Simulation summary

Within HSE06, SnZnLi2Te4 (I-42m) is found to have a calculated direct band gap of 1.42 eV, a calculated band gap in the presence of spin-orbit coupling of 1.12 eV, a mass density of 4.72 g/cm^3 and an energy relative to competing phases of 11 meV per atom.
HfTl2Te3 (P21/m) was studied in HSE06, where its calculated energy gap equals 0.3 eV.
Within B3LYP, chalcopyrite GaCuS2 (I-42d) is found to have a ΔHf of -0.8 eV/atom.
Within LDA, NiYGe3 (Cmmm) (compare: mixture) is found to have a volume in the local-density approximation of 17.03 Å^3/atom and a LDA formation energy of -0.682 eV/atom.
Within Boltzmann equation in r2SCAN+D4, GeSeS (P21/c) is found to have a relative coherence contribution to the lattice thermal conductivity at 300 K (BTE, r2SCAN) of 3.00 %, an average κL at 300 K (BTE, r2SCAN) of 2.37 W/(m·K), a mean relative phonon linewidth at 300 K (dispersion-corrected r2SCAN) of 1.1 %, a smallest principal value of the lattice thermal conductivity tensor at 300 K from the Boltzmann transport equation with r²SCAN of 0.93 W/(m·K) and a ratio of the largest to the smallest principal lattice thermal conductivity at 300 K in r2SCAN with van der Waals interactions of 4.23.
Within AMSET (on r2SCAN's bands), K3Cu3Nb2Se8 (C2/c) is found to have an electron mobility (μe) in the PD of 1.1 cm²/Vs and a μp in the photodiode of 2.9 cm²/Vs.
Within HSE06+D3, HfS3 (P21/m) is found to have a calculated energy gap of 1.9 eV. When it is measured, the optical gap is 2.8 eV (ZrSe3 type, optical absorption).
BiInTe (P-3m1) was studied in r2SCAN+rVV10, where its ΔHf equals -0.3 eV/atom.
Within r2SCAN, PdLa2BaO5 (P4/mbm) is found to have a net magnetization of 0.0 μB/atom.
ZnCdGe2P4 (I-4) was studied in perturbation theory (r2SCAN), where its clamped-ion permittivity ε∞ used for AMSET transport calculations equals 10.8.
Within r2SCAN, GaTa3Si (Pmc21) is found to have a cell volume per atom of 16 Å^3/atom.
IrLiK3O4 (C2/c) was studied in HSE06, where its calculated energy gap equals 2.6 eV.
CrB-type WB was studied in r2SCAN, where its ratio of the two largest principal plasma energies (smaller/larger) equals 0.90, its total solar absorptance of a smooth, flat surface equals 33 %, its luminous transmittance in daylight (10 nm film) equals 19 %, its −ε1/ε2 at 633 nm equals 0.33, its optical reflectance for 633 nm light equals 65 % and its difference in reflectivity between polarization directions at a wavelength of 633 nm equals 4 points.
VInO4-III was studied in HSE06, where its calculated direct band gap equals 4.71 eV.
Within r2SCAN, ScZnIn (P63mc) is found to have a cell volume per atom of 20 Å^3/atom.
Within r2SCAN, SnLaO (P4/nmm) is found to have a cell volume per atom of 23 Å^3/atom.
The (112) surface of Sr3GeO5 (I4/mcm) was studied in r2SCAN, where its surface energy σ equals 1.0 J/m2.
Within Boltzmann equation in r2SCAN, anti-bixbyite Zn3N2 is found to have a relative coherence contribution to the lattice thermal conductivity at 300 K (BTE, r2SCAN) of 25.00 %, a ratio of maximum to minimum directional lattice thermal conductivity at 300 K from the Boltzmann transport equation with the r2SCAN functional of 1.00, a smallest principal value of the lattice thermal conductivity tensor at 300 K from the Boltzmann transport equation with r²SCAN of 2.93 W/(m·K), a mean relative phonon linewidth at 300 K (BTE, r2SCAN) of 4.30 % and a mean phonon thermal conductivity at 300 K calculated with the r2SCAN functional of 2.93 W/(m·K).
NiSbAs (Pmn21) was studied in r2SCAN+rVV10, where its net magnetization equals 0.0 μB/atom.
Within r2SCAN, the (112) surface of Mn2CoGe (Imm2) is found to have a surface energy σ of 1.2 J/m2.
Within phonons alone in r2SCAN, at 300 K, Ti2GaN (P63/mmc) is found to have a conduction-electron mean free path at 300 K calculated with r2SCAN plus any correction for spin-orbit interaction of 7.7 nm and a r2SCAN electron-phonon resistivity at 300 K, SOC-corrected where applicable of 21.93 μΩ cm.
V4CaO9 (P4/n) was studied in Meep, on r2SCAN+U with the gap of HSE06, where its ER of the wire-grid polarizer (WGP) at 193 nm equals 6.2 dB and its transmission of the wire grid at 193 nm equals 53 %.
Within r2SCAN+rVV10, the (010) facet of CuZr2Ge4 (Cmcm) is found to have a surface energy σ of 1.6 J/m2.
Within r2SCAN, anti-CdI2-type Ti2O (P-3m1) is found to have a mass density of 5.11 g/cm^3, an energy relative to competing phases of 6 meV per atom, a cohesive energy of the solid of 6.05 eV/atom and a density of states at the Fermi level of 0.31 per eV per atom. In the lab, it shows a density of 5 g/cm³ (hexagonal, X-ray density).
WTl6O12 (R-3) was studied in r2SCAN+rVV10, where its ΔHf equals -1.2 eV/atom.
WLaN3 (R3c) was studied in DD-RSH-CAM with spin-orbit coupling, where its calculated smallest vertical gap relative to the band gap Eg, both from DD-RSH-CAM equals 0.26 eV.
The (102) facet of AlCd2AgTe4 (I-4) was studied in r2SCAN+rVV10 (remark: may be polar), where its surface energy σ equals 0.5 J/m2.
Within HSE06+D3, Sr2TeI2 (R-3m) is found to have a net magnetization of 0.0 μB/atom.
Within vdW-DF3-opt2, InSbSe4 (P2/m) is found to have a net magnetization of 0.0 μB/atom.
Within HSE06, Ba2O (R-3m) (no spin) is found to have a mass density of 4.85 g/cm^3.
Within a photodiode's simulation (drift-diffusion, with HSE06's gap and carriers and r2SCAN+rVV10's spectrum), ScSbSe3 (R3m) is found to have a photodiode 3 dB bandwidth of 8.93 GHz, a bandwidth × quantum efficiency of 8.36 GHz and a saturation current density J_sat of 5651.1 A/cm².
Within r2SCAN, CoLaSiN (P4/nmm) is found to have a ΔHf of -0.6 eV/atom.